DFT results

1. Hf3TiN4 [P21/m], +2.4% biaxial strain in the (100) plane, other dimensions held: PBEsol D(E) averaged from about 0.4 eV below to about 0.4 eV above E_F 0.342 states/eV per atom, E_strained − E_unstrained 24.51 meV/atom, direction-averaged in-plane stress σ_ip (positive for tension) 14.41 GPa
2. ordered Ga0.75Al0.25As [P3m1, No. 156]: LDA harmonic average of the effective mass of holes over crystal directions 0.108 m_0
3. Ti2BiLiO6 [P4/mmm, No. 123]: PBE enthalpy of formation -2.34 eV per atom
4. Ti2ZrN3 [P2/m, No. 10], under uniaxial strain of -2.4% in the [010] direction: PBEsol D(E) averaged from about 0.4 eV below to about 0.4 eV above E_F 0.391 states/eV per atom, E_strained − E_unstrained 7.928 meV/atom, uniaxial tensile stress (negative in compression) -10.26 GPa
5. ordered Al0.5In0.5N [P3m1, No. 156]: HSE06@PBE calculated energy band gap 1.58 eV [experimental value: Al0.5In0.5N (alloy, wurtzite, P63mc): optical gap 2.56 eV (film, sputtered on sapphire, degenerate n-type 10^20-10^21 cm-3, Burstein-Moss shifted)]
6. ordered Ge0.9Si0.1 [R3m, No. 160]: PBE+D3(BJ) (remark: doubtful) conduction-band effective mass 0.03 m_0
7. MoSe2, sheet, -0.5% biaxial strain in its plane: GFN1-xTB (tight binding) E_strained − E_unstrained 0.480 meV/atom, avg. in-plane σ_2D (tension > 0) -0.478 N/m
8. ordered Sn0.5Ge0.5O2 [Pmn21, No. 31]: MACE-MPA-0 (machine-learned potential) volume 11.1 Å³ per atom
9. NbLi8K2SbO10 [P1, No. 1]: r2SCAN (remark: doubtful) harmonic average of the effective mass of holes over crystal directions 2.646 m_0
10. InLiRb2Cl6 [P4/mmm, No. 123], using the Cs2LiInCl6 cell parameters: PET-OMat-S (machine-learned potential) single-crystal elastic constant C44 1.04 GPa
11. RuCaSrO4 [I4mm, No. 107]: PBE enthalpy of formation -2.10 eV per atom
12. HgCsBr3 [Pm-3m, No. 221], under uniaxial strain of -3% in the [111] direction: WC E_strained − E_unstrained 2.109 meV/atom, uniaxial tensile stress (negative in compression) -0.660 GPa